Computed values

Crystal & Method & Remark & Heat of reaction at 298 K (ΔH) [eV] \\
\hline
reaction 1/2 [RhCl(PF3)2]2(g) + 1/6 SiH4(g) → Rh(s) + 2 PF3(g) + 1/6 SiCl2(g) + 2/3 HCl(g) & ωB97M-V with measured sublimation enthalpies & this method missed its lab check & 0.61 \\